Simulation summary

PBEsol on r2SCAN+rVV10 geometries predicts that a substrate-free HfO$_2$ film 6 cation layers thick, cut parallel to the (101) plane of the tetragonal P42/nmc crystal (indexed on a 3.6 × 3.6 × 5.2 Å cell, with 2 H2O taken up on each face, doped with 2 La for Hf and 1 O vacancy per 45 Å² cell, dopants in the second cation layer at the face with the lower vacuum level before doping) (remark: the same calculation in r2SCAN+rVV10 missed its lab check; the doped film is only metastable with the dopants in the middle) has a segregation energy E$_{seg}$ relative to the centre of the film (negative if favourable) of 0.028 eV per La.
r2SCAN on r2SCAN+rVV10 geometries predicts that a free-standing (-111) film of 6 cation layers cut from monoclinic (P21/c) ZrO2 (bare, doped with 1 La for Zr and 1 F for O per 44 Å² cell, dopants in the second cation layer) (remark: the same calculation in r2SCAN+rVV10 missed its lab check) has a segregation energy E$_{seg}$ relative to the centre of the film (negative if favourable) of -0.133 eV per La.
one-shot HSE06 on r2SCAN+rVV10 orbitals and geometries predicts that a substrate-free Hf$_{0.5}$Zr$_{0.5}$O$_2$ film 6 cation layers thick, cut parallel to the (101) plane of the tetragonal P42/nmc crystal (indexed on a 3.6 × 3.6 × 5.2 Å cell, Hf and Zr in alternate planes, 1×2 cell, bare, doped with 2 La for Hf and 1 O vacancy per 90 Å² cell, dopants in the outermost cation layer at the face with the lower vacuum level before doping) (remark: the same calculation in r2SCAN+rVV10 missed its lab check; the doped film is only metastable with the dopants in the middle) has a segregation energy E$_{seg}$ relative to the centre of the film (negative if favourable) of -1.587 eV per La.